Task: estimate the r²SCAN+rVV10 result for orthorhombic K2CdPb in #63.
Answer: formation energy -0.25 eV per atom

Task: estimate the r2SCAN result for KNaLiP7 in P212121.
Answer: formation energy -0.43 eV per atom

Q: What does r2SCAN give for orthorhombic BaCoN in #62?
A: The formation energy is -0.52 eV per atom.

Task: estimate the r2SCAN result for monoclinic lithium azide in #12.
Answer: formation energy -0.16 eV per atom
In experiments on LiN3 (C2/m), the formation enthalpy is 2.6 kcal/mol (298 K).

Task: estimate the r2SCAN result for NiZnAl4 in P4/mmm (no spin).
Answer: formation energy -0.20 eV per atom

Task: estimate the HSE06 result for orthorhombic Au2SiO3 in #63.
Answer: formation energy -1.28 eV per atom

Q: What does r2SCAN give for FeCo2Ni3 in Cmmm?
A: The formation energy is -0.07 eV per atom.

Q: What does r²SCAN+U give for FeNbO4 in C2/m?
A: The formation energy is -2.47 eV per atom.

Task: estimate the r²SCAN+rVV10 result for In3Te in R-3m.
Answer: formation energy -0.17 eV per atom

Task: estimate the r²SCAN+rVV10 result for monoclinic Cs4ZnBeSn2Te8 in #9.
Answer: formation energy -0.79 eV per atom

Task: estimate the r²SCAN+rVV10 result for NaGa3SnP4 in P3m1.
Answer: formation energy -0.45 eV per atom

Task: estimate the r²SCAN+rVV10 result for tetragonal TiOS in #87.
Answer: formation energy -2.38 eV per atom

Task: estimate the r²SCAN+U result for orthorhombic Li2MnF4 in #59.
Answer: formation energy -2.98 eV per atom

Q: What does r2SCAN give for tetragonal dicobalt boride in #140?
A: The formation energy is -0.18 eV per atom.

Q: What does vdW-DF-cx give for monoclinic rhodium ditelluride in #12?
A: The formation energy is -0.41 eV per atom.

Task: estimate the r2SCAN result for cubic Sc2O in #227.
Answer: formation energy -2.05 eV per atom

Task: estimate the r2SCAN result for orthorhombic tetraindium triselenide in #51.
Answer: formation energy -0.39 eV per atom

Task: estimate the HSE06 result for monoclinic Cu2Ga4Te7 in #5.
Answer: formation energy -0.43 eV per atom

Q: What does PBEsol give for Mg3Ir2 in I4/mmm?
A: The formation energy is -0.22 eV per atom.

Task: estimate the r2SCAN result for cubic CaPb3S4 in #221.
Answer: formation energy -1.10 eV per atom

Q: What does r2SCAN give for orthorhombic Co3SnGe2 in #62?
A: The formation energy is 0.01 eV per atom.

Q: What does HSE06 give for rhombohedral Na6LaSb3 in #166?
A: The formation energy is -0.66 eV per atom.

Q: What does r²SCAN+rVV10 give for BaInP2N5 in P212121?
A: The formation energy is -0.86 eV per atom.

Q: What does r²SCAN+rVV10 give for monoclinic Dy5Se6S in #12?
A: The formation energy is -2.23 eV per atom.